First-principles data

Ge6Nb2Ta (space group C222)
functional: r²SCAN
C_abs/V of a small sphere in water (400–700 nm): 7.5 μm²/μm³
C_abs/V of a small sphere in water (700–1350 nm): 3.4 μm²/μm³

Hf2Si2W (space group P4/mbm)
functional: r²SCAN
C_abs/V of a small sphere in water (400–700 nm): 12 μm²/μm³
C_abs/V of a small sphere in water (700–1350 nm): 4.3 μm²/μm³

AuIn4S3 (space group Pmmn)
functional: r2SCAN+rVV10
C_abs/V of a small sphere in water (400–700 nm): 16 μm²/μm³
C_abs/V of a small sphere in water (700–1350 nm): 9.3 μm²/μm³

Hf3Pd4 (space group R-3)
functional: r²SCAN
C_abs/V of a small sphere in water (400–700 nm): 18 μm²/μm³
C_abs/V of a small sphere in water (700–1350 nm): 6.1 μm²/μm³

Pd2Ag6Au (space group P42/mnm)
functional: r²SCAN
C_abs/V of a small sphere in water (400–700 nm): 28 μm²/μm³
C_abs/V of a small sphere in water (700–1350 nm): 5.0 μm²/μm³

Rh6ScY5 (space group Cmmm)
functional: r²SCAN
C_abs/V of a small sphere in water (400–700 nm): 23 μm²/μm³
C_abs/V of a small sphere in water (700–1350 nm): 6.1 μm²/μm³

AlRuSc2 (space group Fm-3m)
functional: r²SCAN
C_abs/V of a small sphere in water (400–700 nm): 12 μm²/μm³
C_abs/V of a small sphere in water (700–1350 nm): 7.2 μm²/μm³

CHf4NZn2 (space group P-3m1)
functional: r²SCAN
C_abs/V of a small sphere in water (400–700 nm): 18 μm²/μm³
C_abs/V of a small sphere in water (700–1350 nm): 6.7 μm²/μm³

Ag5BaGa2 (space group Immm)
functional: r²SCAN
C_abs/V of a small sphere in water (400–700 nm): 30 μm²/μm³
C_abs/V of a small sphere in water (700–1350 nm): 3.8 μm²/μm³

AlSn3Zr12 (space group P4/mmm)
functional: r²SCAN
C_abs/V of a small sphere in water (400–700 nm): 15 μm²/μm³
C_abs/V of a small sphere in water (700–1350 nm): 4.6 μm²/μm³

GeIrZr (space group Pnma)
functional: r²SCAN
C_abs/V of a small sphere in water (400–700 nm): 11 μm²/μm³
C_abs/V of a small sphere in water (700–1350 nm): 3.5 μm²/μm³

Cu5GeIn (space group P4/mmm)
functional: r²SCAN
C_abs/V of a small sphere in water (400–700 nm): 26 μm²/μm³
C_abs/V of a small sphere in water (700–1350 nm): 2.7 μm²/μm³

Sr2Au3P (space group Fmmm)
functional: r²SCAN
C_abs/V of a small sphere in water (400–700 nm): 23 μm²/μm³
C_abs/V of a small sphere in water (700–1350 nm): 4.0 μm²/μm³

Mn4AuGaC2 (space group P-6m2)
functional: r²SCAN
C_abs/V of a small sphere in water (400–700 nm): 14 μm²/μm³
C_abs/V of a small sphere in water (700–1350 nm): 4.2 μm²/μm³

Ag3Se8SnY3 (space group R-3m)
functional: r2SCAN+rVV10
C_abs/V of a small sphere in water (400–700 nm): 4.2 μm²/μm³
C_abs/V of a small sphere in water (700–1350 nm): 0.88 μm²/μm³

Y4Bi3Se (space group Cmmm)
functional: r2SCAN+rVV10
C_abs/V of a small sphere in water (400–700 nm): 11 μm²/μm³
C_abs/V of a small sphere in water (700–1350 nm): 5.3 μm²/μm³

NaCl-type AgF
functional: r²SCAN
C_abs/V of a small sphere in water (400–700 nm): 7.6 μm²/μm³
C_abs/V of a small sphere in water (700–1350 nm): 0.69 μm²/μm³

H2Nb3Sn (space group Ama2)
functional: r²SCAN
C_abs/V of a small sphere in water (400–700 nm): 11 μm²/μm³
C_abs/V of a small sphere in water (700–1350 nm): 4.1 μm²/μm³

C3Hf4Pd (space group R-3m)
functional: r²SCAN
C_abs/V of a small sphere in water (400–700 nm): 18 μm²/μm³
C_abs/V of a small sphere in water (700–1350 nm): 6.1 μm²/μm³

TaNi2Au (space group I-4m2)
functional: r²SCAN
C_abs/V of a small sphere in water (400–700 nm): 7.2 μm²/μm³
C_abs/V of a small sphere in water (700–1350 nm): 3.5 μm²/μm³

AgInSn2Sr (space group I-4m2)
functional: r²SCAN
C_abs/V of a small sphere in water (400–700 nm): 12 μm²/μm³
C_abs/V of a small sphere in water (700–1350 nm): 5.7 μm²/μm³

La8Rh2Ru (space group C2/m)
functional: r²SCAN
C_abs/V of a small sphere in water (400–700 nm): 19 μm²/μm³
C_abs/V of a small sphere in water (700–1350 nm): 5.1 μm²/μm³

AuPaRu2 (space group P4/mmm)
functional: r²SCAN
C_abs/V of a small sphere in water (400–700 nm): 9.7 μm²/μm³
C_abs/V of a small sphere in water (700–1350 nm): 5.2 μm²/μm³

Au2CaGa (space group Pnma)
functional: r²SCAN
C_abs/V of a small sphere in water (400–700 nm): 17 μm²/μm³
C_abs/V of a small sphere in water (700–1350 nm): 4.8 μm²/μm³

As2S3Sc6Te (space group C2/m)
functional: r²SCAN
C_abs/V of a small sphere in water (400–700 nm): 16 μm²/μm³
C_abs/V of a small sphere in water (700–1350 nm): 17 μm²/μm³

Ag2Ga3Sc3 (space group Cmcm)
functional: r²SCAN
C_abs/V of a small sphere in water (400–700 nm): 20 μm²/μm³
C_abs/V of a small sphere in water (700–1350 nm): 6.3 μm²/μm³

Al2Ca (space group Imma)
functional: r²SCAN
C_abs/V of a small sphere in water (400–700 nm): 11 μm²/μm³
C_abs/V of a small sphere in water (700–1350 nm): 4.4 μm²/μm³

CRhV2 (space group P63/mmc)
functional: r²SCAN
C_abs/V of a small sphere in water (400–700 nm): 11 μm²/μm³
C_abs/V of a small sphere in water (700–1350 nm): 3.0 μm²/μm³

YZnIn (space group P63mc)
functional: r²SCAN
C_abs/V of a small sphere in water (400–700 nm): 15 μm²/μm³
C_abs/V of a small sphere in water (700–1350 nm): 3.0 μm²/μm³

Ca3Ag4 (space group R-3)
functional: r²SCAN
C_abs/V of a small sphere in water (400–700 nm): 40 μm²/μm³
C_abs/V of a small sphere in water (700–1350 nm): 4.1 μm²/μm³

CuPd3Zr2 (space group P4mm)
functional: r²SCAN
C_abs/V of a small sphere in water (400–700 nm): 10 μm²/μm³
C_abs/V of a small sphere in water (700–1350 nm): 8.8 μm²/μm³

InNb2V (space group P4/mmm)
functional: r²SCAN
C_abs/V of a small sphere in water (400–700 nm): 9.6 μm²/μm³
C_abs/V of a small sphere in water (700–1350 nm): 3.5 μm²/μm³